Calculated properties

Task: estimate the PBE+D3(BJ) result for Pt2SSe3 (P2/m).
Answer: average spacing between adjacent layers 9.598 Å

Q: What does PBE+D3(BJ) give for YNbSe4 (P2/m)?
A: The average spacing between adjacent layers is 5.874 Å.

Q: What does PBE+D3(BJ) give for ZrSnSSe3 (Cm)?
A: The average spacing between adjacent layers is 6.009 Å.

Task: estimate the r²SCAN+D3(BJ) result for Sn2S3Se (Cm).
Answer: average spacing between adjacent layers 6.035 Å

Q: What does PBE+D3(BJ) give for Sn2PtS4Se2 (C2/m)?
A: The average spacing between adjacent layers is 5.623 Å.

Q: What does PBE+D3(BJ) give for AlVTe4 (P2/m)?
A: The average spacing between adjacent layers is 6.113 Å.

Task: estimate the r²SCAN+D3(BJ) result for ZrSn2S3Se3 (Cm).
Answer: average spacing between adjacent layers 6.098 Å

Q: What does r²SCAN+D3(BJ) give for HfSSe (C2/m)?
A: The average spacing between adjacent layers is 6.092 Å.

Q: What does rVV10 give for MnNiCl2Br2 (C2/m)?
A: The average spacing between adjacent layers is 6.043 Å.

Q: What does PBE+D3(BJ) give for ZrTiSe3Te (Pm)?
A: The average spacing between adjacent layers is 6.141 Å.

Task: estimate the PBE+D3(BJ) result for MoReS4 (Cm).
Answer: average spacing between adjacent layers 5.999 Å

Q: What does PBE+D3(BJ) give for MoSSe (Pm)?
A: The average spacing between adjacent layers is 6.216 Å.

Q: What does PBE+D3(BJ) give for WMoSTe3 (Cm)?
A: The average spacing between adjacent layers is 6.740 Å.

Q: What does PBE+D3(BJ) give for TiSn4S10 (C2/m)?
A: The average spacing between adjacent layers is 5.730 Å.

Q: What does r²SCAN+D3(BJ) give for Hf3ZrS5Se3 (Pm)?
A: The average spacing between adjacent layers is 6.016 Å.

Task: estimate the PBE+D3(BJ) result for Sb4As3Br3 (C2/m).
Answer: average spacing between adjacent layers 9.386 Å

Q: What does PBE+D3(BJ) give for Hf2TiS6 (C2/m)?
A: The average spacing between adjacent layers is 5.693 Å.

Task: estimate the PBE+D3(BJ) result for Hf2Zr2Se5Te3 (Pm).
Answer: average spacing between adjacent layers 6.307 Å

Task: estimate the PBE+D3(BJ) result for HfZrSe2Te2 (Pm).
Answer: average spacing between adjacent layers 6.362 Å

Q: What does PBE+D3(BJ) give for VSnS4 (P2/m)?
A: The average spacing between adjacent layers is 5.420 Å.

Task: estimate the PBE+D3(BJ) result for AlNbAs2Br2 (Pm).
Answer: average spacing between adjacent layers 6.220 Å

Q: What does r²SCAN+D3(BJ) give for HfSnSe4 (P2/m)?
A: The average spacing between adjacent layers is 6.193 Å.

Q: What does r²SCAN+D3(BJ) give for Mo2S3Se (Pm)?
A: The average spacing between adjacent layers is 6.260 Å.

Task: estimate the PBE+D3(BJ) result for WAsBr (Pm).
Answer: average spacing between adjacent layers 6.191 Å